Simulation summary

Formula	Case	Method	Remark	Result
gas-phase dissociation n-C4F9⁺ → CF3CF2CF2CF + F⁺	parent molecule: nonafluorobutyl radical	ωB97M-V//ωB97X-D3(BJ)	not checked against measurements	dissociation energy at 0 K 13.27 eV
surface reaction CH2CHCHCH2O* + O* ⟶ CH2CHCCH2O* + OH* on the Ru(10-11) slab	-	r2SCAN+rVV10//rev-vdW-DF2	not checked against measurements	reaction energy (each species adsorbed separately) 0.09 eV